## reaction IrCp(CO)2* → Ir(CO)2* + (Cp)* on Ir(211) precovered with 7.7 CO per nm², 1.82 nm² cell
harmonic transition-state theory on r2SCAN+rVV10//rev-vdW-DF2 results
remark: the same calculation in rev-vdW-DF2 missed its lab check on clean surfaces' barriers; an adsorbate's ring lies on the surface, and has nearly left its metal; an adsorbed state may be short-lived; the saddle has no imaginary mode on a rigid slab; may be too fast, as any rise to the separated fragments isn't counted
log10 of the forward rate constant in s⁻¹ at 200 °C: 12.5
log10 of the forward rate constant in s⁻¹ at 300 °C: 12.6
log10 of the forward rate constant in s⁻¹ at 400 °C: 12.6

## the reaction SiHCl3* → SiHCl2* + Cl* on Si-terminated MnP-type RhSi(011) (axes b < a < c) precovered with 20.2 Rh per nm², 1.58 nm² cell
optB88-vdW//rev-vdW-DF2 results
remark: the same calculation in rev-vdW-DF2 missed its lab check on clean surfaces' barriers; the saddle is mainly another motion than the bond's breaking
E_a,rev (from separately adsorbed products): 2.66 eV
transition-state level on the energy profile, with the gas-phase reactant as zero: -0.73 eV

## bare monoclinic HfO2(001), Hf atom (bonded to 4 Cl, and to 2 O of the surface) of intact adsorbed HfCl4, coverage 0.95 per nm²
HSE06 ΔSCF on r2SCAN+rVV10 geometries results
remark: its lab check passed, but had no case like this; the surface is metastable, as it has a lower form; partly dissociated, with a bond stretched by over 18%; its calibration, in a metal, may not carry over; a bond of the surface opens; less sure for a transition metal in a compound
Hf 4f7/2 core-level binding energy (CLBE, from the surface's pre-adsorption vacuum level, aligned to one measured peak): 22.41 eV

## low-cristobalite SiO2(101) (single-silanol coverage: 4.9 nm⁻²), band of the Si-O stretch of OH bonded to Si (mixed with the motion of the slab's own bonds; the lower in wavenumber of 2 such; one mode per cell) at the reacting site after the step O-Hf(C5H5)(NMe2)2* → O-HfH(C5H5)(NMe2)* + MeN=CH2 (earlier: HfCp(NMe2)3 binds at O-H and loses NMe2 as HNMe2), 1.6 nm² cell
r2SCAN+rVV10 results
remark: such values missed their lab check in r2SCAN+rVV10; the product may have lower forms
harmonic wavenumber: 914 cm^-1
harmonic wavenumber after deuteration (H → D): 920 cm^-1

## perovskite-structured NaTaO3, (110) film at -2% biaxial strain, space group Pnma, pseudocubic axes a ≤ b
PBEsol on r2SCAN+rVV10 geometries results
remark: not checked against measurements
mean Z*_aa(O): -3.09 e
mean Born effective charge Z*_bb of O: -3.09 e
mean cc component of the Born effective charge tensor of O: -3.10 e

## gallium arsenide, complex formed by a silicon atom occupying an arsenic lattice site and an arsenic monovacancy, charge -1, spin 1/2, about C1 symmetry, nucleus: Ga with 4 As at 2.44 to 2.46 Å, 4.12 Å from the atom with the most spin
r2SCAN on HSE06 geometries results
remark: this charge is never the stable one; the isotropic part lacks core polarization; in a test radical the isotropic part was over 25% off the all-electron value
isotropic hf interaction constant a of ⁶⁹Ga: 147 MHz
⁶⁹Ga anisotropic hyperfine parameter b (A∥ = a + 2b): 6.37 MHz

## hydroxylated α-Al2O3(0001), with 15.3 bridging OH per nm², band of the Al-O stretch of OH bonded to two Al (2 modes per cell) at the reacting site after the step O-H* + Si(nPr)Cl3 → O-Si(nPr)Cl2* + HCl, 1.4 nm² cell
r2SCAN+rVV10 results
remark: the product may have lower forms
mean length of the bonds involved in the stretch: 1.803 angstrom
interatomic force constant along the bond axis, from the Cartesian Hessian: 11.6 eV/Å²

## bare GaN(10-10), surface Ga atom (bonded to 3 N, and to C of the adsorbate; 0.1 Å above the adsorbate-free surface's top heavy atom) beside intact adsorbed AlMe3, coverage 1.01 per nm²
r2SCAN ΔSCF on r2SCAN+rVV10 geometries results
remark: its lab check passed, but had no case like this; partly dissociated, with a bond stretched by over 18%; at best metastable, as a reacted form is lower
XPS chemical shift of Ga 2p3/2 from the substrate component: -0.23 eV
ΔBE_initial(Ga 2p3/2) vs. substrate peak: -0.34 eV
Ga 2p3/2 final-state shift vs. the substrate line: 0.11 eV

## 4H-SiC slab with a bare (11-20) face, C atom (bonded to 3 H and N; the higher in binding energy of 2 such) of intact adsorbed SiMe3(NMe2), coverage 0.93 per nm²
r2SCAN+rVV10 results
remark: at best metastable, as a reacted form is lower
length of the C–H bond: 1.09 angstrom
length of the C–N bond: 1.50 angstrom
height above the topmost non-hydrogen atom of the adsorbate-free surface: 2.3 angstrom

## titanium carbide (Fm-3m, cubic), scandium atom occupying a titanium lattice site, rich limits set by the pure elements or spontaneous vacancies, ignoring other compounds
RPBE on r2SCAN geometries results
remark: not checked against measurements
defect formation energy of dissolved Sc, Ti-rich chemical potentials, bulk Sc reference: 0.02 eV
defect formation energy of dissolved Sc, C-rich chemical potentials, bulk Sc reference: -0.48 eV

## first intermediate in the aqueous cleavage of the Ti-O bond of Ti(OSiH3)2(OH)-OSiH3 (a cluster model of a silicate of Ti) by HF2⁻, 3 further explicit waters, etchant at 1 mol/L, a path on which the metal first binds the new group; at this point: with the bond whole and a new group other than water on the metal
ωB97M-V/SMD//B3LYP-D4 results
Wiberg index of the scissile Ti–O bond to the leaving group: 0.87
central Ti atomic charge (IAO): 1.50 e
IAO charge on the leaving O: -0.89 e
WBI of the newly formed Ti–F bond: 0.65

## a parallel bilayer of MgBr2 in AbC BcA stacking, sites lettered from the bottom, anions in capitals
HSE06-D3(BJ) on r2SCAN+rVV10 geometries results
remark: not checked against measurements; sensitive to the layer spacing, which this method didn't relax
E − E(AbC AbC): 2.45 meV per unit cell

## O-site N near the a-Al2O3/a-InGaZnO4 interface, 5.2 Å into the amorphous Al2O3 from interface 2, at a site bonded to 3 Al
r2SCAN results
remark: one site in one model; includes a wider rearrangement of the stack; not converged with the cell's size; the same calculation in HSE06 missed its lab check
effective correlation energy U for defect charge q = +1: -0.10 eV
effective correlation energy U for defect charge q = 0: 0.70 eV

## Ti–N bond breaking by HF2⁻(aq) in the TiF3-NH2 cluster model of an oxidized Ti nitride surface, 3 further explicit waters, etchant at 1 mol/L, an alternative to the lowest path found, a path on which the metal first binds the new group
r2SCAN-D4/SMD//B3LYP-D4 results
remark: this method missed its lab check; the metal has fewer neighbors than in many solids, so may react far more easily than its film; the metal may hold too few waters; ωB97M-V's barriers on metals are below measured ones
Gibbs energy of activation at 25 °C taken as the largest increase from the reactants or any preceding minimum: 53.9 kJ/mol

## near-interfacial dangling bond on a C atom that replaces a top-layer Si and bonds to three other C atoms in SiO2-covered polar-face 4H-SiC (model 4), 0.9 Å into the 4H-SiC from interface 1, the Si face, (0001), of 4H-SiC against SiO2, total charge 0, reaction: C-Cl + H2O → C-OH + HCl
r2SCAN results
remark: one path at one site in one model; an end point may not be fully relaxed; the path dips below its start; not checked against measurements
E(initial) w.r.t. isolated passivated site (q = 0) + gas-phase H2O: 0.37 eV

## one Zr atom on free-standing monolayer GaSe with one Se vacancy in the upper face, where it lands from above
r2SCAN+rVV10 results
remark: this method missed its lab check
height relative to the layer mid-plane (negative below): 2.94 angstrom

## reaction MoO2(acac)2* → MoO(acac)2* + O* on Mo(321) precovered with 7.8 H per nm², 1.67 nm² cell, acac: acetylacetonate
optB88-vdW//rev-vdW-DF2 results
remark: the same calculation in rev-vdW-DF2 missed its lab check on clean surfaces' barriers; the barrier may be far too high, as the path may not begin at the reactant's lowest pose; the clean surface was searched harder than the layer; no saddle was found on the path
ΔE_max of the proposed path (covered − clean surface, gas-phase reference): 1.28 eV

## a-In-Ga-Sn-O (In:Ga:Sn = 4:1:1) containing an H_i defect, mean over sites
HSE06 results
remark: a learned potential made the glass; not checked against measurements
minimum single-hop proton migration barrier to another O, q = +1: 0.82 eV

## SiO2/Si3N4 stack, Si atom (bonded to 4 N at 1.69 to 2.03 Å; 2.9 Å from the defect's centre; 5.2 Å into the amorphous Si3N4 from the other interface) at an N vacancy (charge +1; 5.8 Å into the amorphous Si3N4 from the interface) in a stack
HSE06 ΔSCF results
remark: atoms' shifts narrowly missed their lab check; one small model of the interface; atoms move off their sites; a lower structure may be missing; the frozen core made Si's shifts 12% too large in test molecules
Si 2p binding energy shift relative to the average inside the defect-free amorphous Si3N4: 1.21 eV

## the reaction Zr(CH3)2(Cp)* → Zr(CH3)(Cp)* + CH3* on Al-terminated D023-ZrAl3(110)
harmonic transition-state theory on optB88-vdW//rev-vdW-DF2 results
remark: the same calculation in rev-vdW-DF2 missed its lab check on barriers
log10 of the forward rate constant in s⁻¹ at 200 °C: 10.2
log10 of the forward rate constant in s⁻¹ at 300 °C: 10.7
log10 of the forward rate constant in s⁻¹ at 400 °C: 11.1
log10(k_rev/s⁻¹) at 300 °C, per site at unit coverages: 6.6

## ordered Hf0.5Zr0.5O2 (Pc, monoclinic), complex formed by an aluminum atom occupying a zirconium lattice site and hydrogen in an interstitial position, polar orthorhombic phase, Hf and Zr in alternate (001) planes, charge +1, spin 1/2, about C1 symmetry, nucleus: Hf with 7 O at 2.05 to 2.27 Å, 2.11 Å from the atom with the most spin
HSE06 results
remark: a lower, rearranged state exists; the isotropic part lacks core polarization
¹⁷⁷Hf principal hyperfine coupling constant (smallest in magnitude): -13.2 MHz
¹⁷⁷Hf principal hyperfine coupling constant (middle by magnitude): -13.8 MHz
¹⁷⁷Hf A-tensor eigenvalue of largest magnitude: -14.6 MHz

## gaseous Zn(allyl)Me, name: (allyl)(methyl)zinc
binary-encounter-Bethe (BEB) theory on G0W0 levels//ωB97X-D3(BJ) results
remark: not checked against measurements
electron energy at the ionization cross section maximum: 76 eV

## amorphous In-Ga mixed oxide with a molar In-to-Ga ratio of 1:1, O atom (bonded to 3 In and 1 Ga; 3.97 Å from the defect) at interstitial H (charge -1; as H on metal; nearest metals In at 1.8 Å, In at 2.1 Å, In at 3.1 Å, Ga at 3.3 Å and Ga at 3.3 Å)
r2SCAN results
remark: such values missed their lab check; a learned potential made the glass; usually not the lowest form at this charge; includes a lasting rearrangement of the glass
¹⁷O quadrupole coupling constant (C_Q): 2.58 MHz
η_Q: 0.43

## h-BN (P63/mmc), Be on B's site, at the measured lattice, charge -1, atom: N with 2 B at 1.40 Å and 1 Be at 1.55 Å, 1.5 Å from the defect
r2SCAN results
ground-state q_Bader(N): -2.25 e
shift in the QTAIM atomic charge of N from its value in the defect-free crystal: -0.03 e

## antipolar orthorhombic (Pbca) Hf0.5Zr0.5O2 doped with 6.25 cat.% Ba, charge-compensated by oxygen vacancies on 3.12% of the O sites, clamped to the polar phase's (001) plane at +2% biaxial strain, in its own lowest orientation, one quasi-random Hf15Zr15Ba2O62 cell
PBEsol results
remark: not checked against measurements
pseudocubic lattice parameter, shortest axis: 4.951 angstrom
b_pc (a_pc ≤ b_pc ≤ c_pc): 5.134 angstrom
longest cell edge in the pseudocubic setting: 5.392 angstrom

## H2 adsorbed on Al/Ir-terminated IrAl(110) precovered with 8.8 Cl per nm², 1.02 nm² cell
rev-vdW-DF2 results
hydrogen–hydrogen bond length in the adsorbate: 0.75 angstrom

## Zn4SeS3 (P-43m), interstitial P, an ordered alloy
HSE06 results
remark: a lower state may be missing; the host's gap may be too narrow; this method missed its lab check
(3+/1+) CTL above the VBM: 0.48 eV
(3+/1+) CTL below the CBM: 2.56 eV
(1+/0) CTL above the VBM: 1.17 eV
(1+/0) CTL below the CBM: 1.86 eV
(0/1-) CTL above the VBM: 2.07 eV
(0/1-) CTL below the CBM: 0.96 eV

## Pb2ZrTiO6 (R3m), Au on Ti's site
HSE06 results
nearest-neighbour distance d_NN of Au (neighbour: O), charge +1: 1.97 angstrom
magnitude of the Au displacement from its lattice site for defect charge +1: 0.17 angstrom
nearest-neighbour distance d_NN of Au (neighbour: O), charge -1: 1.99 angstrom
magnitude of the Au displacement from its lattice site for defect charge -1: 0.12 angstrom
nearest-neighbour distance d_NN of Au (neighbour: O), charge -3: 1.98 angstrom
magnitude of the Au displacement from its lattice site for defect charge -3: 1.05 angstrom

## an extra K atom in amorphous W39Si23N38, relaxed from the largest voids, mean over sites
r2SCAN results
remark: this method missed its lab check; a learned potential made the glass; other atoms move most in some hops; the glass settled further at some sites; single hops understate the barrier to diffusion
migration barrier of the lowest-energy single hop, relative to its starting site: 2.78 eV
E_sol(TS) of the lowest-barrier hop, ref. bulk K: 3.47 eV

## bare Ru(0001), Cl atom (in Cl4W; bonded to W, and to Ru of the surface; one of 3 alike) of reacted WCl6 (split into Cl4W (on Ru) and 2 × Cl (on Ru)), coverage 0.99 per nm²
RPBE ΔSCF on r2SCAN+rVV10 geometries results
remark: its lab check passed, but had no case like this; other products may be lower
Cl 2p3/2 core-level binding energy relative to E_F (calibrated against one experimental peak): 198.89 eV

## gas-phase dissociation YCp2H⁻ → YCp2 + H⁻
ωB97M-V//ωB97X-D3(BJ) results
remark: not checked against measurements
dissociation energy (T = 0 K): 2.67 eV

## P_Si near the Si3N4/Si(001) interface, 9.3 Å into the Si from interface 1
HSE06 results
remark: one site in one model; shallow levels aren't counted
stable charge state throughout the Si band gap: 1 e